Calculated properties

1T-RhTe2 (space group P-3m1), (0001) surface, sites: 1 by RPA, on RPBE's structures -> RPA adsorption energy of O 2.48 eV, RPA adsorption energy of OH 0.84 eV, ΔE_O* − ΔE_OH* at the RPA level 1.64 eV
Nb5As2Se2 (space group C2/m), (10-1) surface, sites: 1 by RPA, on RPBE's structures -> RPA adsorption energy of O -0.73 eV
anti-NiAs-type RhB, (10-12) surface, sites: 1 by RPA, on RPBE's structures -> RPA adsorption energy of O -0.68 eV, RPA adsorption energy of OH -1.02 eV, ΔE_O* − ΔE_OH* at the RPA level 0.34 eV
tetragonal Pd2CuAg (space group P4/mmm), (102) surface by RPA, on RPBE's structures (remark: relaxed again to a volume 8% larger than its try's) -> RPA adsorption energy of O 1.09 eV
L10 PdAg (space group P4/mmm), (101) surface, sites: 1 by RPA, on RPBE's structures -> RPA adsorption energy of O 1.52 eV, RPA adsorption energy of OH 0.54 eV, ΔE_O* − ΔE_OH* at the RPA level 0.97 eV
orthorhombic TlRh2O4 (space group Pmmn), (010) surface, sites: 1 by RPA, on RPBE's structures (remark: relaxed again to a volume 8% larger than its try's) -> RPA adsorption energy of O 3.45 eV